Calculated properties

Crystal & Space group & Case & Method & Remark & Result \\
\hline
monoclinic HfO2 & P21/c & Al on Hf's site next to Al on Hf's site, net spin 1 μB at charge -1 and 0 μB at charge -2, in a metastable form at charge -2 & HISS & one charge is never the lowest (negative U); one vibration describes it poorly; the carrier changes its orbital on the way; the host also self-traps holes; such barriers missed their lab check, and real ones can be far lower & hole capture barrier from Marcus theory (initial charge state -2) 0.00 eV \\
α-quartz O$_{2}$Si & - & complex formed by a zirconium dopant on a silicon site and an oxygen vacancy, N↑ − N↓ equivalent to 0 μB at q = +2 and 1 μB at q = +1, higher-lying local minimum at q = +1 & HISS & it has rearranged away from the named sites; one charge is never the lowest (negative U); an unsure charge correction; one vibration describes it poorly; such barriers missed their lab check, and real ones can be far lower & hole capture barrier from Marcus theory (initial charge state +1) 1.93 eV \\
sapphire (Al$_{2}$O$_{3}$) & - & silicon dopant on an aluminum site, spin state with total moment 0 μB for defect charge -1 and 1 μB for defect charge -2 & DD-r2SCAN & it has rearranged away from the named sites; from an extrapolated curve; such barriers missed their lab check, and real ones can be far lower & electron capture barrier from Marcus theory (initial charge state -1) 0.17 eV \\
4H-CSi & #186 & complex formed by a magnesium dopant on a silicon site and a silicon-on-carbon antisite, C(k) and Si(k) sites, spin moment 2 μB in the +2 charge state and 1 μB in the +1 charge state, with the +1 state in a metastable geometry & HSE06 hybrid DFT & one charge is never the lowest (negative U); it has rearranged away from the named sites; such barriers missed their lab check, and real ones can be far lower & electron capture barrier from Marcus theory (initial charge state +2) 0.43 eV; classical activation energy for hole capture at charge +1, from the CC diagram 1.81 eV; hole capture barrier from Marcus theory (initial charge state +1) 1.89 eV \\
rutile O$_{2}$Sn & #136 & indium dopant on a tin site, spin state with total moment 1 μB for defect charge 0 and 0 μB for defect charge -1 & DD-r2SCAN & from an extrapolated curve; such barriers missed their lab check, and real ones can be far lower & electron capture barrier from Marcus theory (initial charge state 0) 0.44 eV; classical activation energy for hole capture at charge -1, from the CC diagram 0.00 eV; hole capture barrier from Marcus theory (initial charge state -1) 0.00 eV \\
rutile (O$_{2}$Ti) & - & iron dopant on a titanium site, spin state with total moment 4 μB for defect charge +2 and 3 μB for defect charge +1 & HSE06 hybrid DFT & one charge is never the lowest (negative U); the spin is unsure; depends on the cell's size; from an extrapolated curve; such barriers missed their lab check, and real ones can be far lower & electron capture barrier from Marcus theory (initial charge state +2) 1.37 eV \\
hexagonal La$_{2}$O$_{3}$ & #164 & carbon dopant on a lanthanum site, N↑ − N↓ equivalent to 0 μB at q = -1 and 1 μB at q = -2, higher-lying local minimum at q = -1 & HSE06 hybrid DFT & it has rearranged away from the named sites; one charge is never the lowest (negative U); the same atoms are lower as another defect; the host also self-traps holes; from an extrapolated curve; such barriers missed their lab check, and real ones can be far lower & hole capture barrier from Marcus theory (initial charge state -2) 1.92 eV \\
zinc-blende AsGa & #216 & sodium dopant on a gallium site, spin state with total moment 1 μB for defect charge -1 and 0 μB for defect charge -2 & HISS & other motions may carry the capture; from an extrapolated curve; such barriers missed their lab check, and real ones can be far lower & electron capture barrier from Marcus theory (initial charge state -1) 0.53 eV \\
orthorhombic N$_{2}$OSi$_{2}$ & #36 & nickel dopant on a silicon site, spin state with total moment 4 μB for defect charge 0 and 3 μB for defect charge -1 & HISS & the spin is unsure; such barriers missed their lab check, and real ones can be far lower & hole capture barrier from Marcus theory (initial charge state -1) 0.08 eV \\
m-O$_{2}$Zr & - & iridium dopant on a zirconium site, spin state with total moment 2 μB for defect charge +1 and 1 μB for defect charge 0 & DD-r2SCAN & the spin is unsure; the host also self-traps holes; such barriers missed their lab check, and real ones can be far lower & hole capture barrier from Marcus theory (initial charge state 0) 0.41 eV \\
2H-MoS2 & P63/mmc & Re on Mo's site, net spin 0 μB at charge +1 and 1 μB at charge 0 & HISS & the carrier changes its orbital on the way; such barriers missed their lab check, and real ones can be far lower & electron capture barrier from Marcus theory (initial charge state +1) 0.04 eV; classical activation energy for hole capture at charge 0, from the CC diagram 0.37 eV; hole capture barrier from Marcus theory (initial charge state 0) 0.48 eV \\
β-N$_{4}$Si$_{3}$ & #176 & complex formed by the hydrogen interstitial and the hydrogen interstitial, N↑ − N↓ equivalent to 1 μB at q = -1 and 0 μB at q = -2, higher-lying local minimum at q = -2 & r2SCAN meta-GGA & one charge is never the lowest (negative U); the pair isn't bound at some charges; from an extrapolated curve; such barriers missed their lab check, and real ones can be far lower & electron capture barrier from Marcus theory (initial charge state -1) 0.35 eV; classical activation energy for hole capture at charge -2, from the CC diagram 1.45 eV; hole capture barrier from Marcus theory (initial charge state -2) 1.36 eV \\
monoclinic Ga$_{2}$O$_{3}$ & - & molybdenum dopant on a gallium site, Ga site with 6 O ligands, mean bond length 2.00 Å, net spin moment 1 μB when the charge is +2 and 2 μB when it is +1 & r2SCAN meta-GGA & such barriers missed their lab check, and real ones can be far lower & electron capture barrier from Marcus theory (initial charge state +2) 0.14 eV \\
hexagonal GaN & - & complex formed by a calcium dopant on a gallium site and a cadmium dopant on a gallium site, spin state with total moment 1 μB for defect charge +1 and 0 μB for defect charge 0 & HSE06 hybrid DFT & the spin is unsure; may be a broken-symmetry spin state; from an extrapolated curve; such barriers missed their lab check, and real ones can be far lower & hole capture barrier from Marcus theory (initial charge state 0) 0.06 eV \\
bixbyite In$_{2}$O$_{3}$ & #206 & complex formed by a magnesium dopant on an indium site and an indium vacancy, first In site 6-coordinate by O, mean 2.18 Å, second In site 6-coordinate by O, mean 2.19 Å, spin-only moments 0 μB (charge -2) and 1 μB (charge -3), charge -2 in a higher-lying local minimum & DD-r2SCAN & one charge is never the lowest (negative U); a lower electronic state was found; the pair isn't bound at some charges; one vibration describes it poorly; from an extrapolated curve; such barriers missed their lab check, and real ones can be far lower & electron capture barrier from Marcus theory (initial charge state -2) 0.46 eV \\
hafnon (HfO$_{4}$Si) & - & manganese dopant on a hafnium site, spin state with total moment 3 μB for defect charge 0 and 4 μB for defect charge -1 & HSE06 hybrid DFT & such barriers missed their lab check, and real ones can be far lower & hole capture barrier from Marcus theory (initial charge state -1) 0.00 eV \\
rock-salt MgO & - & zirconium dopant on a magnesium site, spin state with total moment 1 μB for defect charge +1 and 2 μB for defect charge 0 & DD-r2SCAN & the carrier changes its orbital on the way; such barriers missed their lab check, and real ones can be far lower & electron capture barrier from Marcus theory (initial charge state +1) 0.02 eV \\
HfO$_{4}$Zr & #7 & gold dopant on a hafnium site, N↑ − N↓ equivalent to 1 μB at q = -4 and 0 μB at q = -5, higher-lying local minimum at q = -4 & HISS & one charge is never the lowest (negative U); it has rearranged away from the named sites; an unsure charge correction; the host also self-traps holes; such barriers missed their lab check, and real ones can be far lower & hole capture barrier from Marcus theory (initial charge state -5) 2.26 eV \\
diamond cubic Si & Fd-3m & Pt on Si's site next to interstitial C, net spin 1 μB at charge +1 and 0 μB at charge 0, in a metastable form at charge +1 & DD-r2SCAN & the same atoms are lower as another defect; the spin is unsure; such barriers missed their lab check, and real ones can be far lower & electron capture barrier from Marcus theory (initial charge state +1) 2.21 eV; hole capture barrier from Marcus theory (initial charge state 0) 0.01 eV \\
CaF2 & Fm-3m & O on F's site, net spin 1 μB at charge 0 and 0 μB at charge -1 & DD-r2SCAN & from an extrapolated curve; such barriers missed their lab check, and real ones can be far lower & electron capture barrier from Marcus theory (initial charge state 0) 1.81 eV \\
w-AlN & - & complex formed by a gallium dopant on an aluminum site and an aluminum vacancy, spin state with total moment 2 μB for defect charge -1 and 1 μB for defect charge -2 & HISS & such barriers missed their lab check, and real ones can be far lower & electron capture barrier from Marcus theory (initial charge state -1) 2.31 eV; hole capture barrier from Marcus theory (initial charge state -2) 1.11 eV \\
zinc-blende ZnSe & F-43m & Cr on Zn's site, net spin 3 μB at charge +1 and 4 μB at charge 0 & HSE06 hybrid DFT & such barriers missed their lab check, and real ones can be far lower & electron capture barrier from Marcus theory (initial charge state +1) 1.91 eV; hole capture barrier from Marcus theory (initial charge state 0) 0.01 eV \\
3C-GaP & - & phosphorus vacancy, spin state with total moment 1 μB for defect charge +2 and 0 μB for defect charge +1 & r2SCAN meta-GGA & one charge is never the lowest (negative U); other motions may carry the capture; one charge would lose its carrier to a band; from an extrapolated curve; such barriers missed their lab check, and real ones can be far lower & electron capture barrier from Marcus theory (initial charge state +2) 0.99 eV \\
zinc-blende InP & F-43m & Rh on In's site, net spin 1 μB at charge +1 and 2 μB at charge 0 & HISS & the spin is unsure; such barriers missed their lab check, and real ones can be far lower & electron capture barrier from Marcus theory (initial charge state +1) 1.14 eV; hole capture barrier from Marcus theory (initial charge state 0) 0.08 eV \\
zinc-blende GeSi & - & complex formed by a phosphorus dopant on a germanium site and a germanium vacancy, ordered compound, not a random alloy, M$_{tot}$(q = +1) = 0 μB, M$_{tot}$(q = 0) = 1 μB, q = 0 in a local, not global, energy minimum & HSE06 hybrid DFT & the same atoms are lower as another defect; such barriers missed their lab check, and real ones can be far lower & electron capture barrier from Marcus theory (initial charge state +1) 0.91 eV; hole capture barrier from Marcus theory (initial charge state 0) 0.00 eV \\
cubic diamond (C) & - & substitutional rhodium, spin state with total moment 1 μB for defect charge 0 and 0 μB for defect charge -1 & HSE06 hybrid DFT & the spin is unsure; other motions may carry the capture; the carrier changes its orbital on the way; such barriers missed their lab check, and real ones can be far lower & electron capture barrier from Marcus theory (initial charge state 0) 0.53 eV \\
monoclinic GaInO$_{4}$Zn & #10 & complex formed by a hafnium dopant on an indium site and a gallium vacancy, ordered cation arrangement, at the In site with 6 O nearest neighbours, mean distance 2.19 Å, net magnetization 2 μB in charge state 0 and 1 μB in charge state -1 & DD-r2SCAN & one charge is never the lowest (negative U); such barriers missed their lab check, and real ones can be far lower & electron capture barrier from Marcus theory (initial charge state 0) 0.26 eV; hole capture barrier from Marcus theory (initial charge state -1) 0.06 eV \\
Cu2O & Pn-3m & interstitial H, net spin 1 μB at charge 0 and 0 μB at charge -1, in a metastable form at charge 0 & r2SCAN meta-GGA & one vibration describes it poorly; other motions may carry the capture; the carrier changes its orbital on the way; such barriers missed their lab check, and real ones can be far lower & hole capture barrier from Marcus theory (initial charge state -1) 0.12 eV \\
wurtzite ZnO & P63mc & Ag on Zn's site next to a vacancy of Zn, net spin 1 μB at charge -2 and 0 μB at charge -3 & DD-r2SCAN & the pair isn't bound at some charges; other motions may carry the capture; such barriers missed their lab check, and real ones can be far lower & hole capture barrier from Marcus theory (initial charge state -3) 0.67 eV \\